According to r2SCAN+rVV10//rev-vdW-DF2, atomic H on PF<sub>3</sub>-precovered (4.3 nm⁻²) Co/Si-terminated CoSi(100) (surface cell area 1.17 nm²) (remark: the same calculation in rev-vdW-DF2 missed its lab check on clean surfaces; the slab's lower magnetic state isn't used) has an E<sub>f</sub> [reference species: H<sub>2</sub>(g)] of -0.31 eV and a change in adsorbate binding energy from the clean surface (positive = weakened, negative = strengthened) of -0.03 eV.
At the level of a mean-field microkinetic model on r2SCAN+rVV10//rev-vdW-DF2 (worse than guessing on published processes), thermal MoSi<sub>2</sub> ALD on Si-terminated hexagonal MoSi<sub>2</sub>(10-11) using a MoCl<sub>5</sub>/SiH<sub>3</sub>CH<sub>3</sub> pulse sequence (doses: 10 Pa for 2 s then 100 Pa for 10 s, with 5 s purges) (remark: this model missed its lab check; some by-products' volatility is assumed; saturation is unsure, as dense layers rebuild the surface; etching, with solid C favoured; that may be false, as this functional puts deposition too far uphill; the amount may depend on the film's assumed reach) shows a net growth per cycle (GPC) of Mo at 400 °C of -3.4 atoms/nm² and a net growth per cycle (GPC) of Si at 400 °C of -6.8 atoms/nm².
According to DFT (r2SCAN), SiGe:Mg (F-43m, [Mg] = 1.5×10²¹ cm⁻³, 6.25% of the Si sublattice) (ordered alloy, periodic dopants in charge state q = 0, undoped lattice parameters from r2SCAN, w/o SOC) (remark: not checked against measurements) has a height of the L valley above the bottom of the conduction band in the pure host of 0.421 eV.
According to DD-r2SCAN, a tin substitutional on lanthanum in hexagonal La<sub>2</sub>O<sub>3</sub> (space group #164) (total spin moment of 0 μB in the +1 charge state and 1 μB in the 0 charge state, with a metastable structure in the 0 charge state) (remark: one charge is never the lowest (negative U); from an extrapolated curve; such values missed their lab check) has an E<sub>rel</sub> (q = 0, from the q = +1 geometry) of 2.26 eV.
According to binary-encounter-Bethe (BEB) theory on G0W0 levels//ωB97X-D3(BJ), gaseous W(CO)2 (name: dicarbonyltungsten) (remark: not checked against measurements) has a total electron ionization cross section at 50 eV of 13.1 Å², a total electron ionization cross section at 70 eV of 13.7 Å², a total electron ionization cross section at 100 eV of 13.3 Å², a total electron ionization cross section at 200 eV of 10.7 Å², a total electron ionization cross section at 500 eV of 6.40 Å² and a total electron ionization cross section at 1000 eV of 3.91 Å².
According to HSE06 ΔSCF on r2SCAN geometries, a Ga atom (with a share of the trapped electrons; neighbours O at 1.86, 1.87 and 1.89 Å; nearest metal In at 2.54 Å; 3.36 Å from the defect) at interstitial H (charge -1; as a hydroxyl; nearest metals Ga at 2.4 Å, Ga at 2.7 Å, Ga at 2.7 Å, In at 2.7 Å and In at 2.8 Å) in amorphous phase of In-Ga-Zn-O with 1:3:2 cation stoichiometry (remark: not checked against measurements; a learned potential made the glass; metals trap two of the electrons, and in HSE06 such forms are almost never as stable as charge +1; without the cell's charged background, about 0.2 eV higher per unit of positive charge) has a Ga 2p core-level binding energy shift relative to the Ga average in the defect-free film of -0.38 eV.
At the PBE0-D3(BJ)//ωB97X-D3(BJ) level, the gas-phase oxidative addition Pt(CH3)2(CO)2 + H2O → PtH(CH3)2(OH)(CO)2 (remark: the same calculation in ωB97M-V missed its lab check on transition metals' reaction enthalpies; the path may end in a higher isomer of the product) shows a molar reaction enthalpy Δ<sub>r</sub>H at T = 298 K of 142.3 kJ/mol.
According to DFT (r2SCAN), an O atom (of a hydroxyl; neighbours In at 2.11 Å (which has 6 O), Zn at 2.13 Å (5 O); H at 1.008 Å; 1.01 Å from the defect) at interstitial H (charge +1; as a hydroxyl; nearest metals In at 2.5 Å, In at 2.6 Å, Zn at 2.6 Å, In at 2.7 Å and Zn at 2.7 Å) in amorphous phase of In-Ga-Zn-O with 5:1:3 cation stoichiometry (remark: such values missed their lab check; a learned potential made the glass) has a NQCC C_Q for ¹⁷O of -4.33 MHz and a quadrupolar asymmetry parameter η<sub>Q</sub> of 0.63.
At the r2SCAN+rVV10 level, Ni_3/ZnO(10-10) (wurtzite, bare surface) (most stable horizontal arrangement) shows a minimum Ni–Ni distance within the cluster of 2.22 angstrom, a nearest-neighbour distance to surface O of 1.87 angstrom, a sum of the Bader charges of the cluster atoms of 0.44 e, a Hirshfeld net spin population N↑ − N↓ of the cluster of 2.1 Bohr magnetons and a cluster–substrate binding energy excluding the relaxation of the detached cluster (positive = bound) of 5.15 eV.
According to hybrid DFT (HSE06), Be on Si's site next to N on C's site in 4H-SiC (space group P63mc) (4H polytype, charge 0, spin 1/2, on the hexagonal site of C and the hexagonal site of Si, about Cs symmetry, nucleus: Si with 4 C at 1.86 to 1.91 Å, 1.86 Å from the atom with the most spin, mean of 2 alike) (remark: the isotropic part lacks core polarization) has an isotropic HFCC of ²⁹Si of 25.5 MHz and an anisotropic HF interaction constant b for ²⁹Si (defined by A∥ = a + 2b) of -1.24 MHz.
According to DFT (PBEsol), the band of the rock of GeH3 bonded to Ge (2 modes per cell) at the reacting site after the step Ge2H6(g) → Ge2H5* + H* (at the two atoms of one dimer (bare Si and bare Ge)) on (001) face of silicon (2×1 structure, rest of the surface covered with H) (cell area 2.4 nm²) (remark: not checked against measurements; the product may have lower forms; rough, from few k-points) has an infrared intensity per cell, sum of the two in-plane polarizations of 31 km/mol.
At the ωB97M-V//ωB97X-D3(BJ) level, the gas-phase protolysis Hf(N(CH3)2)3Cp + CH3OH → Hf(N(CH3)2)3(CH3O) + CpH (remark: this method missed its lab check on activation energies; part of the path wasn't followed, so the barrier may be higher) shows an activation enthalpy at 298 K relative to the separated reactants on the singlet surface of 52.4 kJ/mol.
According to HISS, a Si dangling bond (backed by three Si, a centre of the Pb family) near the interface of SiO<sub>2</sub>/Si(001) (model 4) (1.3 Å into the Si from interface 1, total charge 0, reaction: Si• + H2 → Si-H + H) (remark: one path at one site in one model; the same calculation in HSE06 missed its lab check) has an asymptotic reaction energy (separated reactants to separated products) of 1.04 eV.
According to HSE06-D3//r2SCAN+rVV10, SiH3(NMe2) adsorbed on bare GaP(110) (coverage 0.80 per nm², intact) (remark: the same calculation in r2SCAN+rVV10 missed its lab check) has a binding energy to the surface (negative if bound) of -1.15 eV.
At the HSE06 ΔSCF on r2SCAN geometries level, Pd on Ti's site in tetragonal SrTiO3 (space group I4/mcm) (charge 0, atom: O with 1 Ti at 1.94 Å, 1 Pd at 1.98 Å and 4 Sr at 2.65 to 2.86 Å, 2.0 Å from the defect) (remark: such values missed their lab check) shows an O 1s core-level shift relative to the same site in the perfect crystal of 0.27 eV and an O 1s core-level shift with respect to the site-averaged pristine bulk value of 0.26 eV.
At the LAK on r2SCAN geometries level, a Ga atom (bonded to 4 O and 1 H; to 4 O without the defect; 1.79 Å from the defect) at interstitial H (charge -1; as H on metal; nearest metals Zn at 1.7 Å, Ga at 1.8 Å, Ga at 2.7 Å, Zn at 2.8 Å and Zn at 3.0 Å) in gallium zinc oxide (amorphous, 1 Ga per 2 Zn) (remark: such values missed their lab check; a learned potential made the glass; usually not the lowest form at this charge; includes a lasting rearrangement of the glass; the sign means little, as η is near 1) shows a gallium-71 quadrupolar coupling C_Q of 4.3 MHz.
According to ωB97X-D3(BJ), the pre-reaction adduct of IrCl3 and N2O on the gas-phase oxygen-transfer pathway to IrOCl3 + N2 (multiplicity = 3) has a N–O distance (bond broken in the reaction) of 1.20 angstrom, a Mayer bond index of the N-O bond that the reaction cleaves of 1.44, an Ir-O internuclear distance for the bond formed in going from reactants to products of 2.26 angstrom and an Ir-O MBO (bond formed on reaction) of 0.22.
At the B2GP-PLYP-D3(BJ)//ωB97X-D3(BJ) level, the gas-phase dissociation ZrH(vinyl)3 → ZrH(vinyl)2 + C2H3 (remark: not checked against measurements) shows a bond strength (BDE, 0 K) of 3.52 eV.
At the hybrid DFT (HSE06) level, the complex formed by a boron substitutional on gallium and an interstitial beryllium atom in GaN (charge +1, spin 1/2, about Cs symmetry, nucleus: Ga with 4 N at 1.93 to 2.04 Å, 3.25 Å from the atom with the most spin, mean of 2 alike) (remark: this charge is never the stable one) shows a ⁶⁹Ga quadrupole coupling constant of 18.3 MHz, an electric field gradient asymmetry parameter of 0.68, an atomic spin population (Voronoi partitioning) of 0.007 electrons, a N<sub>s</sub>↑ − N<sub>s</sub>↓ in the atom's PAW sphere of 0.002 electrons, a local p-channel spin population (PAW-sphere projection) of 0.002 electrons and a d-orbital spin population in the atom's PAW sphere of 0.001 electrons.
At the harmonic transition-state theory on optB88-vdW//rev-vdW-DF2 level, AlI<sub>3</sub>* → AlI<sub>2</sub>* + I* on Al/Ni-terminated NiAl(110) with 2.4 acac per nm² (1.64 nm² cell, acac: acetylacetonate) (remark: the same calculation in rev-vdW-DF2 missed its lab check on clean surfaces' barriers; it may split as it lands; the saddle has no imaginary mode on a rigid slab; DFT didn't follow the whole path; may be too fast, as any rise to the separated fragments isn't counted) shows a log10 of the rate constant of the forward reaction in s⁻¹ at 200 °C of 11.6, a log10 of the rate constant of the forward reaction in s⁻¹ at 300 °C of 11.7 and a log10 of the rate constant of the forward reaction in s⁻¹ at 400 °C of 11.8.
According to rev-vdW-DF2, the reaction Al(C2H5)(MeCp)* → Al(MeCp)* + C2H5* on Al-terminated D023-ZrAl3(110) has an Al–C distance in the transition state, breaking bond of 2.28 angstrom, a magnitude of the imaginary vibrational wavenumber at the saddle point, slab kept rigid of 76 cm^-1, a Q<sub>ads</sub>^TS (Bader, net) of -0.76 e and a ZPE correction to the forward barrier of -0.02 eV.
According to r2SCAN+rVV10, a C atom (bonded to H, 2 C and Ir, and to Ir of the surface) of intact adsorbed (1,5-cyclooctadiene)(ethylcyclopentadienyl)iridium on p(2×2)-O/Ir(111) (0.25 ML, fcc hollow) (adsorbate coverage of 0.98 per nm²) has a C-H bond distance of 1.19 angstrom, a C–C bond length of 1.48 angstrom, a C-Ir bond distance of 2.24 angstrom, an adsorbate–substrate bond distance d(C–Ir) of 2.13 angstrom and a height above the topmost non-hydrogen atom of the adsorbate-free surface of 1.0 angstrom.
At the DFT (r2SCAN) level, the complex formed by a carbon substitutional on oxygen and a nitrogen substitutional on oxygen in α-Al<sub>2</sub>O<sub>3</sub> (space group #167) (minimum-energy configuration at every charge state) (remark: the spin is unsure; the supercell may bias an open shell's anisotropy; not checked against measurements) shows a dE_f/dε_∥ ((001) biaxial strain, tension positive, charge state +1, E<sub>F</sub> = E<sub>VBM</sub>) of -152 meV/%, a rate of change of the formation energy with uniaxial-stress tensile strain along [100], q = +1, Fermi energy at the valence band edge, lowest value over orientations of -80 meV/% and a max. dE_f/dε over orientations (uniaxial stress ∥ [100], tensile ε > 0, q = +1, E<sub>F</sub> = E<sub>VBM</sub>) of -22 meV/%.
At the transition-state theory on PBEsol with r2SCAN+rVV10's prefactor level, a single Ni adatom at a close-packed step of Pt(100) (remark: the same calculation in r2SCAN+rVV10 missed its lab check on barriers) shows a k<sub>edge</sub> per path for hopping along the step foot (T = 25 °C) of 0.82 s⁻¹, a k<sub>edge</sub> per path for hopping along the step foot (T = 100 °C) of 310 s⁻¹, a k<sub>edge</sub> per path for hopping along the step foot (T = 250 °C) of 260000 s⁻¹ and a k<sub>edge</sub> per path for hopping along the step foot (T = 400 °C) of 1.1e+07 s⁻¹.
At the DD-r2SCAN level, a zirconium substitutional on gallium in GaAs (minimum-energy configuration at every charge state) shows a minimum principal component of the elastic dipole tensor for q = 0 (positive = expansive) of 5.9 eV, an intermediate eigenvalue of the elastic dipole tensor in charge state 0 (positive for lattice expansion) of 5.9 eV and a maximum eigenvalue of the elastic dipole tensor P<sub>ij</sub> for q = 0 (positive = expansive) of 8.2 eV.
According to RPBE, a lone W adatom on stepped Pd(111) at the B step (triangular microfacet) (remark: the same calculation in r2SCAN+rVV10 missed its lab check on metal adatoms; the adatom is metastable, as it's lower once it enters or rearranges the surface; the slab's magnetism may be an artefact) has an adatom adsorption energy at the lower step edge, referenced to the isolated atom (negative if bound) of -6.303 eV.
At the PBEsol ΔSCF on r2SCAN+rVV10 geometries level, a B atom (bonded to 3 Cl, and to O of the surface) of intact adsorbed BCl3 on amorphous Si<sub>2</sub>N<sub>2</sub>O surface bearing 1.7 NH<sub>2</sub>, 3.4 OH and 3.4 NH nm⁻² (adsorbate coverage of 0.85 per nm²) (remark: its lab check passed, but had no case like this; one small patch, and a learned potential made the glass; the surface is metastable, as it has a lower form; a bond of the surface opens) shows a B 1s core ionization energy (relative to the vacuum level of the surface with no adsorbate, calibrated using one experimental peak) of 197.17 eV.
According to LAK on r2SCAN geometries, an O atom (bonded to 2 Ga and 1 Zn; 2.85 Å from the defect) at an O vacancy holding one H (charge +1; as H on metal; the missing O was bonded to 3 Ga; nearest metals Ga at 1.9 Å, Ga at 2.0 Å, Ga at 2.1 Å, Ga at 3.0 Å and Ga at 3.5 Å) in gallium zinc oxide (amorphous, 5 Ga per 1 Zn) (remark: such values missed their lab check; a learned potential made the glass) has a NQCC C_Q for ¹⁷O of 4.98 MHz.
According to transition-state theory on RPBE//r2SCAN+rVV10, the etch step (*N)2(*NH)SiF + HF(g) → (*N)2SiF2···*NH2 (HF adding across the Si-N back bond (to *NH), with a neighbouring group of the surface as the proton's relay) on β-Si3N4(0001) with 6.0 NH2 and 6.0 NH per nm² (1.50 nm² cell) (remark: r2SCAN+rVV10 missed its lab check on barriers; a higher saddle may lie on the way; other bonds change too) has a log10 of the pseudo-first-order rate constant in s⁻¹ per free site, from the gas at 1 Torr and 250 °C of -9.2, a log10 of the pseudo-first-order rate constant in s⁻¹ per free site, from the gas at 1 Torr and 600 °C of -4.9, a log10 of the unimolecular rate constant in s⁻¹ at 25 °C, adsorbed state to transition state of -13.7, a log10 of the unimolecular rate constant in s⁻¹ at 250 °C, adsorbed state to transition state of -2.7 and a log10 of the unimolecular rate constant in s⁻¹ at 600 °C, adsorbed state to transition state of 3.1.
At the binary-encounter-Bethe (BEB) theory on G0W0 levels//ωB97X-D3(BJ) level, gaseous GaCl(NEt2) (name: chloro(diethylamido)gallium) (remark: not checked against measurements) shows a total electron ionization cross section at 10 eV of 0.389 Å², a total electron ionization cross section at 12 eV of 1.06 Å², a total electron ionization cross section at 15 eV of 3.35 Å², a total electron ionization cross section at 20 eV of 8.04 Å², a total electron ionization cross section at 30 eV of 14.6 Å² and a total electron ionization cross section at 50 eV of 19.8 Å².
According to G0W0@r2SCAN + r2SCAN relaxation energies, vanadium (V, which isn't a vacancy) on Si's site in ZrSiO4 (space group I41/amd) (remark: less sure for a partly filled d or f shell; the host's gap may be too narrow; not converged with the cell's size; not checked against measurements) has a (0/+) charge transition level above the VBM of 3.67 eV.
According to rev-vdW-DF2, gaseous Hf2(C7H17N2O)2(OiPr)6 (C7H17N2O has SMILES CN(C)CC([O-])CN(C)C) (from the crystal with space group C2/c, 4 formula units per primitive cell, hypothetical packing copied from the Zr analogue, an ordered model of a disordered crystal) has a total dipole moment of 3.93 D, a mean Hf-O bond length of 2.091 angstrom, a mean Hf-N bond length of 2.492 angstrom and an average Hf-Hf separation across bridges of 3.255 angstrom.